DFT results

We ran r2SCAN on HSE06 geometries on a defect pair of O at the C position and a H interstitial in 4H-carborundum (4H polytype, charge 0, spin 1/2, on the quasi-cubic site of C, about C1 symmetry, nucleus: C with 4 Si at 1.88 to 1.89 Å, 4.66 Å from the atom with the most spin) (remark: this charge is never the stable one; rough, as it's sensitive to the k-mesh; in a test radical the isotropic part was over 25% off the all-electron value) and found that its isotropic ¹³C hyperfine coupling a is 16.9 MHz and its axial ¹³C hyperfine coupling b (A∥ = a + 2b) is 1.34 MHz. We ran HSE on a defect pair of an O substitutional and a C vacancy in diamond (carbon) (charge 0, spin 1, about C3v symmetry, nucleus: C with 4 C at 1.53 to 1.55 Å, 2.44 Å from the atom with the most spin, mean of 3 alike) and found that its isotropic ¹³C hyperfine coupling a is 13.4 MHz, its axial ¹³C hyperfine coupling b (A∥ = a + 2b) is 1.80 MHz, its net spin on the atom (in its Voronoi cell) is 0.027 electrons, its net s spin on the atom (in its PAW sphere) is 0.004 electrons and its net p spin on the atom (in its PAW sphere) is 0.017 electrons.